Relaxed structures from a DFT study of interstitial H near the interface of amorphous SiO2 on β-Ga2O3(-201)

They can include metastable forms and reference structures, such as a clean host or a free molecule. Learned potentials proposed many of the starting structures, and made any amorphous part.

A periodic cell (Ga120HO312Si66, charge -1), relaxed in HSE06:
499
Lattice="10.9108 10.5813 0 -10.2616 10.5813 0 0 0 27.0751" pbc="T T T"
Ga -6.473 6.837 0.318
Ga 4.099 6.847 0.312
Ga -2.273 11.19 0.377
Ga 8.319 11.179 0.368
Ga -0.325 2.903 0.661
Ga 1.757 4.773 0.691
Ga -0.006 13.491 0.669
Ga 2.082 15.354 0.699
O -0.809 1.121 0.825
O 3.51 5.174 0.83
O -0.489 11.711 0.836
O 3.834 15.751 0.836
O -4.757 7.182 0.925
O 5.816 7.186 0.918
O -2.546 9.413 0.896
O 8.042 9.401 0.89
O -1.612 6.556 1.044
O 1.432 3.033 1.097
O 1.747 13.619 1.115
O -1.286 17.135 1.055
O -8.185 10.909 1.209
O 2.387 10.918 1.209
Ga 6.375 8.849 1.34
O 0.174 8.912 1.254
O 0.504 19.478 1.257
O -7.542 8.005 1.377
O 3.025 8.011 1.378
Ga -4.208 8.846 1.35
O -3.325 12.234 1.416
O 7.251 12.23 1.383
O -4.299 4.483 1.469
O -5.449 10.118 1.535
O 5.124 10.116 1.518
O -6.142 12.965 1.485
O 4.431 12.967 1.477
O -3.973 15.066 1.476
O -1.531 3.882 1.558
O -1.2 14.462 1.589
O 0.825 6.001 1.663
O 1.153 16.576 1.682
Ga -5.709 14.676 2.22
Ga 4.881 14.67 2.224
Ga -4.006 6.105 2.349
Ga -1.552 8.479 2.265
Ga -10.114 10.659 2.27
Ga 0.472 10.672 2.277
Ga 5.635 11.8 2.327
Ga -2.827 13.827 2.316
Ga 7.759 13.815 2.289
Ga -3.691 16.695 2.345
Ga -1.227 19.042 2.268
Ga 1.471 7.555 2.43
Ga -7.056 9.612 2.425
Ga 3.518 9.615 2.418
Ga -4.946 11.802 2.352
Ga -7.787 12.68 2.4
Ga 2.795 12.685 2.408
Ga 1.825 18.126 2.429
Ga -0.905 5.478 2.536
Ga -0.574 16.061 2.553
O -3.378 8.018 2.983
O 7.197 8.007 2.974
O 9.518 10.058 3.235
O 0.787 1.53 3.273
O -8.865 9.302 3.315
O 1.703 9.325 3.324
O -1.065 10.071 3.253
O 1.102 12.121 3.301
O 2.971 3.689 3.381
O 5.063 5.688 3.385
O -0.532 7.316 3.392
O 6.096 13.449 3.446
O 3.296 14.268 3.395
O 5.398 16.261 3.392
O -0.228 17.872 3.419
O -2.63 5.34 3.454
O -6.781 11.329 3.466
O 3.792 11.328 3.455
O -4.483 13.459 3.467
O -2.315 15.911 3.459
O -2.046 2.263 3.605
O -3.893 10.683 3.641
O 6.689 10.673 3.604
O 0.145 4.37 3.68
O -6.034 8.529 3.672
O 4.537 8.538 3.666
O -1.729 12.863 3.655
O 0.464 14.966 3.728
O 2.316 6.533 3.774
O 2.66 17.107 3.78
Ga -0.36 2.682 4.171
Ga 1.838 4.819 4.227
Ga -2.229 11.193 4.177
Ga 8.353 11.186 4.153
Ga -0.037 13.275 4.206
Ga -6.534 6.871 4.283
Ga 4.034 6.88 4.266
Ga -4.389 9.052 4.274
Ga 6.188 9.053 4.26
Ga 2.172 15.401 4.251
Ga -9.017 9.387 5.216
Ga 1.546 9.429 5.226
Ga -2.788 5.208 5.316
Ga -0.645 7.353 5.263
Ga -6.848 11.505 5.318
Ga 3.731 11.516 5.303
Ga 5.923 13.648 5.263
Ga -4.67 13.654 5.28
Ga -2.49 15.808 5.306
Ga -0.324 17.899 5.293
O -3.291 3.519 5.804
O -1.082 5.673 5.803
O 1.036 7.779 5.835
O -7.345 9.812 5.832
O 3.22 9.835 5.837
O 5.414 11.972 5.846
O 1.369 18.32 5.837
O -10.186 10.587 5.936
O -5.16 11.974 5.871
O -2.977 14.13 5.86
O -0.794 16.222 5.883
O -0.461 2.809 6.019
O 6.579 6.413 6.029
O -1.859 8.516 5.996
O 8.727 8.503 5.992
O 0.382 10.619 6.016
O -2.363 11.295 6.049
O 8.195 11.275 6.01
O 1.689 4.912 6.085
O -3.986 6.392 6.051
O -6.726 7.012 6.119
O 3.844 7.023 6.103
O -4.56 9.149 6.092
O 6.01 9.155 6.075
O -7.996 12.711 6.091
O 2.586 12.717 6.094
O -0.164 13.388 6.072
O -5.827 14.824 6.092
O 4.775 14.821 6.097
O 2.013 15.483 6.107
Ga -0.062 4.562 7.049
Ga -1.197 10.037 7.038
Ga 9.409 10.051 7.006
Ga 0.679 1.534 7.051
Ga -2.269 2.447 7.064
Ga 2.878 3.66 7.131
Ga -5.52 5.773 7.122
Ga 5.047 5.786 7.1
Ga 2.081 6.672 7.08
Ga -3.383 7.911 7.117
Ga 7.2 7.931 7.108
Ga -6.355 8.79 7.141
Ga 4.232 8.802 7.121
Ga -4.17 10.933 7.134
Ga 6.419 10.938 7.109
Ga 1.025 12.14 7.089
Ga -1.963 13.037 7.073
Ga 3.231 14.241 7.132
Ga 0.248 15.121 7.11
Ga 2.41 17.24 7.099
O -1.689 4.093 7.911
O -1.046 1.146 7.958
O 3.263 5.41 8.117
O 0.534 6.098 8.097
O -5.145 7.542 8.11
O 5.435 7.543 8.087
O -7.92 8.204 8.105
O 2.677 8.205 8.098
O -2.973 9.678 8.084
O 7.596 9.674 8.075
O -5.738 10.357 8.112
O 4.845 10.358 8.104
O -0.765 11.799 8.085
O 7.07 12.462 8.108
O 3.599 15.988 8.131
O 0.855 16.657 8.12
O 1.073 3.322 8.159
O -3.491 12.459 8.155
O 1.423 13.89 8.162
O -1.316 14.529 8.156
O 0.146 19.517 8.225
O -2.344 6.823 8.321
O -0.18 8.95 8.251
O -8.553 11.057 8.297
O 2.023 11.066 8.33
O -4.165 15.299 8.316
O -2.014 17.388 8.28
O -4.489 4.711 8.358
O -6.345 13.193 8.381
O 4.25 13.19 8.397
Ga -0.648 7.274 8.833
Ga -0.327 17.858 8.822
Ga -2.798 5.132 8.928
Ga -9.097 9.402 8.857
Ga 1.508 9.387 8.856
Ga -2.488 15.728 8.9
Ga -6.897 11.526 8.969
Ga 3.7 11.523 8.976
Ga -4.665 13.643 8.958
Ga 5.936 13.63 9.001
H -1.913 2.842 9.573
Ga -1.31 1.47 9.895
Ga 5.263 7.659 9.95
Ga 7.437 9.829 9.95
Ga -0.907 11.904 9.926
Ga 0.903 3.383 10.049
Ga 3.104 5.499 9.971
Ga -5.318 7.652 9.98
Ga -3.157 9.802 9.955
Ga 1.275 14.002 10.039
Ga 3.455 16.095 9.988
O -3.597 8.08 10.415
O 6.986 8.089 10.38
O -1.434 10.237 10.405
O 9.141 10.334 10.377
O -5.771 5.954 10.498
O 4.8 5.956 10.458
O 0.406 1.718 10.593
O 2.593 3.862 10.612
O 0.738 12.346 10.581
O 2.949 14.452 10.619
O -0.765 7.277 10.69
O -6.411 8.904 10.688
O 4.171 8.891 10.684
O 1.308 9.392 10.687
O -0.459 17.89 10.672
O 1.607 19.986 10.69
O -2.917 5.169 10.812
O 2.011 6.734 10.784
O -4.281 10.935 10.816
O -7.11 11.721 10.782
O 3.476 11.711 10.793
O -4.625 13.814 10.81
O -2.601 15.777 10.773
O 2.348 17.34 10.769
O 6.3 10.913 10.87
O 5.911 13.795 10.867
O 0.095 15.157 10.924
O -0.254 4.522 11.009
O -1.941 12.862 11.249
Ga -2.615 7.009 11.619
Ga -0.367 9.152 11.607
Ga -2.295 17.625 11.593
Ga -0.087 19.82 11.589
Ga 0.474 6.142 11.707
Ga 2.68 8.345 11.736
Ga -7.921 8.377 11.732
O 8.518 12.809 11.681
Ga 0.8 16.781 11.68
Ga -4.534 15.493 11.78
Ga -5.949 10.454 11.938
Ga -8.828 11.292 11.918
Ga 1.816 11.276 11.91
Ga 6.066 15.489 11.851
Ga 4.659 10.418 11.963
Ga -3.851 12.412 11.963
Ga -6.747 13.36 12.003
Ga 3.883 13.369 12.004
Ga -1.491 14.714 11.967
Ga -1.857 4.068 12.092
Ga 6.729 12.37 12.054
O 8.61 8.661 12.43
O -1.947 8.639 12.45
O -4.243 6.505 12.624
O 6.355 6.459 12.611
O 0.116 10.742 12.63
O -7.678 10.014 12.668
O 2.927 9.982 12.678
O 10.667 10.745 12.69
O 4.192 4.399 12.815
O 0.685 7.849 12.84
O 5.064 12.14 12.818
O -5.51 12.167 12.769
O 0.998 18.449 12.827
O 1.922 2.302 12.946
Ga -1.141 11.987 12.891
O 2.253 12.885 12.921
O 4.496 14.995 12.854
O -1.302 16.525 12.931
O -1.647 5.949 12.992
O -6.964 7.298 13.012
O 3.63 7.26 13.009
O 1.718 15.745 13.009
O 1.402 5.147 13.055
Ga 9.398 11.948 13.138
O 5.68 9.329 13.181
O -4.909 9.389 13.175
O -3.285 14.254 13.164
O -3.67 3.82 13.275
O -2.778 11.323 13.326
O -0.576 13.676 13.329
O -0.893 3.086 13.493
Ga -3.126 9.514 13.506
Ga 3.087 5.652 13.568
Ga 7.455 9.46 13.586
O 7.768 11.241 13.611
Ga 3.393 16.272 13.563
Ga 5.36 7.604 13.706
Ga -5.229 7.656 13.71
Ga 1.163 14.118 13.719
Ga 0.843 3.524 13.783
Si -2.188 6.612 14.449
Si -1.847 17.128 14.408
O 7.376 7.8 14.527
O -3.214 7.886 14.53
Si 0.551 7.893 14.47
Si 0.868 18.468 14.454
Si -3.274 14.433 14.812
Si -3.618 3.951 14.909
O 0.867 9.394 14.947
O -0.494 17.798 15.033
O 1.173 19.957 14.97
O 1.649 6.875 15.082
O -0.822 7.267 15.061
O 1.972 17.442 15.052
O -2.447 15.804 15.153
O -2.8 5.327 15.257
O -5.766 7.275 15.406
O 4.831 7.258 15.411
O 1.068 14.767 15.434
O 0.79 4.183 15.499
O -2.62 13.116 15.515
O -4.757 14.561 15.493
O 3.161 5.178 15.65
O 9.62 11.057 15.625
O 7.966 13.201 15.577
O 5.812 14.609 15.593
O -1.01 10.97 15.654
O 3.449 15.754 15.686
Si 1.812 16.08 15.941
Si 1.524 5.512 15.965
Si 0.485 10.441 16.105
Si -10.086 10.467 16.099
O -9.073 11.728 16.3
O 1.462 11.729 16.314
Si 4.194 4.119 16.405
Si -2.167 11.853 16.402
Si 8.421 11.887 16.387
O -7.009 13.397 16.451
O 3.548 13.387 16.463
Si 4.473 14.705 16.457
Si -5.731 8.056 16.769
Si 4.858 8.057 16.763
O 3.909 9.395 16.843
O -6.674 9.399 16.852
O 7.193 10.949 16.891
O -3.415 10.95 16.914
O 6.382 8.509 17.147
O -4.206 8.498 17.162
Si -8.127 12.604 17.306
Si 2.427 12.593 17.313
O 0.97 5.955 17.393
O 0.523 9.548 17.44
O 1.235 16.519 17.358
O 0.821 20.18 17.448
O -1.381 12.335 17.718
O 9.209 12.313 17.726
O 4.509 4.608 17.924
O -6.333 7.17 18.006
O 4.258 7.174 18.005
Si -3.841 9.808 18.016
Si 6.751 9.821 18
O 4.76 15.179 17.986
O -2.509 4.154 18.198
O 3.323 11.641 18.235
O -7.221 11.661 18.23
O -2.199 14.753 18.196
O 1.294 2.948 18.343
Si -6.774 10.132 18.303
Si 3.808 10.123 18.295
O 1.601 13.536 18.345
O -1.445 6.428 18.711
Si 0.492 16.87 18.748
O -1.127 17.025 18.72
Si -5.728 5.935 18.831
Si 4.872 5.935 18.815
O -4.124 6.133 18.827
Si 0.176 6.279 18.763
O -5.225 10.141 18.848
O 5.363 10.16 18.824
O -3.792 16.747 18.845
Si -2.155 2.739 18.876
Si 1.002 9.208 18.942
Si -1.84 13.337 18.873
Si 1.314 19.812 18.938
O -2.595 9.547 19.027
O 7.985 9.551 19.026
Si -2.695 5.476 19.11
O 2.59 9.439 19.147
O -8.01 9.471 19.145
Si -2.371 16.071 19.12
O 0.744 7.667 19.314
O 1.078 18.258 19.273
O -3.203 12.803 19.577
O 7.389 12.794 19.578
Si 0.611 3.454 19.73
O 0.536 5.065 19.747
Si 0.926 14.052 19.731
O 0.864 15.664 19.738
O -0.029 10.106 19.831
O 0.285 20.686 19.848
O -0.883 2.847 19.862
O -0.57 13.45 19.859
O 4.295 5.9 20.327
Si -1.576 9.816 20.264
Si 8.998 9.811 20.271
O 4.623 16.518 20.348
O -2.693 4.988 20.651
O -2.365 15.573 20.657
O 1.392 3.068 21.065
O 8.428 11.046 21.12
O -2.137 11.061 21.105
Si 7.266 12.148 21.066
Si -3.311 12.15 21.064
O 1.702 13.668 21.07
O -1.489 8.579 21.306
O -4.751 11.462 21.306
O 5.818 11.472 21.299
O -1.165 19.148 21.306
O -7.254 10.283 21.722
O 3.317 10.294 21.72
Si 4.39 5.595 21.933
Si 4.715 16.185 21.945
Si -3.29 4.364 22.025
Si -2.964 14.945 22.029
O -6.716 12.884 22.145
O 3.855 12.893 22.145
O -2.932 13.329 22.096
O 7.647 13.328 22.095
Si -6.119 11.405 22.165
Si 4.454 11.414 22.162
O -4.528 15.311 22.161
O 6.056 15.314 22.164
Si 2.341 3.34 22.335
O 3.034 4.798 22.339
Si 2.656 13.934 22.338
O 3.356 15.388 22.344
O 0.879 8.812 22.531
O 1.215 19.379 22.527
Si -0.766 8.674 22.759
Si -8.416 9.786 22.807
Si 2.16 9.796 22.809
Si -0.432 19.245 22.755
O -6.069 6.881 22.93
O 4.517 6.878 22.915
O -2.323 4.933 23.174
O -2.002 15.513 23.182
O -9.064 11.179 23.268
O 1.518 11.189 23.277
O -1.313 10.018 23.495
O 9.29 10.009 23.491
O -1.265 7.358 23.558
O -0.935 17.932 23.56
O 1.488 3.095 23.715
O -5.727 11.118 23.704
O 4.849 11.124 23.699
O 1.802 13.689 23.718
O -7.525 9.2 24.014
O 3.054 9.203 24.01
Si -2.309 6.236 24.13
Si -1.989 16.82 24.133
O 6.739 6.671 24.245
O -3.843 6.662 24.25
Si 0.94 1.717 24.38
Si -5.355 7.193 24.383
Si 5.224 7.197 24.373
Si 1.254 12.311 24.384
O -5.055 8.779 24.622
O 5.521 8.784 24.613
Si -6.186 9.899 24.64
Si 4.391 9.905 24.635
O -0.637 1.597 24.729
O -0.323 12.189 24.729
Si -1.262 10.84 24.887
Si 9.336 10.829 24.883
O -1.856 5.817 25.6
O -6.28 6.695 25.589
O 4.297 6.702 25.58
O 8.02 11.314 25.643
O -1.542 16.404 25.608
O -2.574 11.33 25.653
O -8.565 11.989 25.788
O 2.008 12.007 25.796
O -0.667 9.711 25.902
O 9.93 9.699 25.9
O -6.498 10.45 26.126
O 4.075 10.463 26.119
O 0.231 7.245 26.296
O -8.783 9.37 26.319
O 1.793 9.385 26.313
O 0.559 17.814 26.302
O 0.126 4.643 26.704
Si 0.365 8.792 26.686
Si -7.997 10.737 26.663
Si 2.579 10.751 26.662
O 0.44 15.221 26.717
Si 0.697 19.362 26.689
Si -0.788 6.05 26.77
Si -0.471 16.63 26.775
